DFT results

## substrate-free brookite-type TiO$_2$ film ((001) orientation, 6 cation layers), indexed on a 9.2 × 5.4 × 5.1 Å cell, with 5 HF taken up on each face per 50 Å² cell
r2SCAN+rVV10 results
remark: not checked against measurements
surface stress f$_{xx}$ (x along the 5.44 Å cell edge, tensile > 0): -0.41 N/m
transverse surface stress (90° to the 5.44 Å cell axis, tensile > 0): -0.51 N/m
shear surface stress along the 5.44 Å cell edge (absolute value): 0.51 N/m